Calculated properties

Task: estimate the r²SCAN result for Mn10Ge3Si3 (P-62m).
Answer: cell volume per atom 13.3 Å3/atom